DFT results

A (0001) film of Hf2Se (thickness of about 12 Å, with substitution of the outermost Hf by Sn) was studied in LDA, where its density of states within about 0.2 eV of the Fermi level equals 0.451 states/eV per atom.

Within HSEsol, a (110) film of MgSc3In2 (about 8 Å thick) is found to have a density of states within about 0.2 eV of the Fermi level of 0.826 states/eV per atom.

Ti3AgTe6 (R-3) was studied in N12, where its density of states within about 0.2 eV of the Fermi level equals 0.636 states/eV per atom.

Within r²SCAN, FrRbO4 (C2/m, No. 12) is found to have a density of states within about 0.2 eV of the Fermi level of 1.953 states/eV per atom.

Within HSE, Au3Ag4 (Immm, No. 71) is found to have a density of states within about 0.2 eV of the Fermi level of 0.206 states/eV per atom.

Within GGA-PBEsol, a (101) film of CuGa2Te4 (ca. 10 Å thick, in the ordered crystal's own setting) is found to have a density of states within about 0.2 eV of the Fermi level of 0.552 states/eV per atom.

The (110) facet of Hf3Zr2N4 (C2/m, No. 12) (9.0-Å-thick slab) was studied in r²SCAN, where its density of states within about 0.2 eV of the Fermi level equals 0.492 states/eV per atom.

A (100) film of Nb4SiBi2 (about 10 Å thick (on the ordered crystal's own axes), with V for the outermost Nb) was studied in r²SCAN, where its density of states within about 0.2 eV of the Fermi level equals 0.540 states/eV per atom, its spin polarisation near the Fermi level equals -16.72 % and its largest spin moment on one atom equals 1.519 μB.

The (110) facet of MoRh3Zn2 (P4/mmm, No. 123) (4.0-Å-thick slab) was studied in r2SCAN+rVV10, where its density of states within about 0.2 eV of the Fermi level equals 0.831 states/eV per atom.

The (100) surface of Sc5SiTe4 (I4/m) (9.1 Å film) was studied in r²SCAN, where its density of states within about 0.2 eV of the Fermi level equals 0.594 states/eV per atom.

The (010) facet of Ca4AuSnN2 (Amm2, No. 38) (3.5-Å-thick slab) was studied in GGA-PBEsol (remark: doubtful: the cells may differ in a second way, such as a distortion that only some of them made, so their differences needn't come from the stated change), where its density of states within about 0.2 eV of the Fermi level equals 0.523 states/eV per atom.

Ru4FeIr4 (I4/mmm, No. 139) was studied in r2SCAN+rVV10, where its density of states within about 0.2 eV of the Fermi level equals 0.960 states/eV per atom, its spin polarisation near the Fermi level equals -17.22 % and its largest spin moment on one atom equals 3.004 μB.

The (111) facet of Cu3Au-type Pt3In (11.5-Å-thick slab) was studied in TM, where its density of states within about 0.2 eV of the Fermi level equals 0.855 states/eV per atom.

Within GGA-PBEsol, Nb2Au3 (I4/mmm, No. 139) is found to have a density of states within about 0.2 eV of the Fermi level of 0.679 states/eV per atom.

Within r²SCAN, Ba4Mg3 (I4/mmm, No. 139) is found to have a density of states within about 0.2 eV of the Fermi level of 0.799 states/eV per atom.

Within optPBE-vdW, NiAu4Cu5 (P4/mmm, No. 123) is found to have a density of states within about 0.2 eV of the Fermi level of 0.356 states/eV per atom.

Within r2SCAN+SOC, ScAuAg (I4mm, No. 107) is found to have a density of states within about 0.2 eV of the Fermi level of 0.352 states/eV per atom and a mean Fermi velocity of 5.638 10⁵ m/s.

Within WC, the (010) facet of Fe2CoNi3 (Cmmm, No. 65) (10.4-Å-thick slab) is found to have a density of states within about 0.2 eV of the Fermi level of 0.787 states/eV per atom and a largest spin moment on one atom of 3.083 μB.

The (101) facet of Hf2Ge (I4/mcm, No. 140) (4.1-Å-thick slab) was studied in HSE, where its density of states within about 0.2 eV of the Fermi level equals 0.504 states/eV per atom.

A (100) film of AuAg4In (about 13 Å thick (on the ordered crystal's own axes), with Cu for the outermost Ag) was studied in HSE, where its density of states within about 0.2 eV of the Fermi level equals 0.252 states/eV per atom.

A (110) film of YScCu (approximately 12 Å thick, indexed in the ordered unit cell, with Pd on the outermost Cu sites) was studied in r²SCAN, where its density of states within about 0.2 eV of the Fermi level equals 0.897 states/eV per atom, its spin polarisation near the Fermi level equals 27.09 % and its largest spin moment on one atom equals 0.265 μB.

YPdGa2 (Cmcm, No. 63) was studied in HSE, where its density of states within about 0.2 eV of the Fermi level equals 0.332 states/eV per atom.

The (100) facet of BaZn2Sb2 (P4/nmm, No. 129) (10.1-Å-thick slab) was studied in GGA-PBEsol, where its density of states within about 0.2 eV of the Fermi level equals 0.444 states/eV per atom.

Within HSE, the (110) surface of PdAg8 (I4/mmm) (12.1 Å film) is found to have a density of states within about 0.2 eV of the Fermi level of 0.199 states/eV per atom.

The (11-20) surface of La5As4Bi (R-3m) (6.5 Å film) was studied in HSE, where its density of states within about 0.2 eV of the Fermi level equals 0.396 states/eV per atom.

Within LDA, CoTe (P4/nmm, No. 129) is found to have a density of states within about 0.2 eV of the Fermi level of 0.955 states/eV per atom and a mean Fermi velocity of 3.056 10⁵ m/s.

The (311) facet of L12-ordered Fe3Pt (5.5-Å-thick slab) was studied in HSE, where its density of states within about 0.2 eV of the Fermi level equals 0.266 states/eV per atom, its spin polarisation near the Fermi level equals -16.46 % and its largest spin moment on one atom equals 3.516 μB.

The (11-20) surface of Rh3Zn2Sb (P-3m1) (8.7 Å film) was studied in r2SCAN+SOC, where its density of states within about 0.2 eV of the Fermi level equals 0.450 states/eV per atom.

Within vdW-DF-cx, Sr3Cu2Sn4 (C2/m, No. 12) is found to have a density of states within about 0.2 eV of the Fermi level of 0.493 states/eV per atom.

Within HSE, the (110) facet of NbO-type WN (9.6-Å-thick slab) is found to have a density of states within about 0.2 eV of the Fermi level of 0.363 states/eV per atom.

A (111) film of V (thickness of about 8 Å, with substitution of the outermost V by Ta) was studied in HSE, where its density of states within about 0.2 eV of the Fermi level equals 1.137 states/eV per atom.

The (010) facet of Ti2ZnGe3 (Amm2, No. 38) (3.7-Å-thick slab) was studied in r²SCAN, where its density of states within about 0.2 eV of the Fermi level equals 0.775 states/eV per atom.